Calculated properties

[rev-vdW-DF2//r2SCAN+rVV10] ScF3(100) at its fivefold site, reaction Sc(PEt3)* + PEt3(g) → Sc(PEt3)2* at a top Sc atom (originally bonded to 5 F), 1.62 nm² cell (remark: not checked against measurements; a state may be metastable; includes a rearrangement of the surface): reaction energy of the ligand's uptake = 0.73 eV